Computed values

- Ti₂(CN₂)N₂ in #164: DFT-HSE06 computed bandgap energy 1.8 eV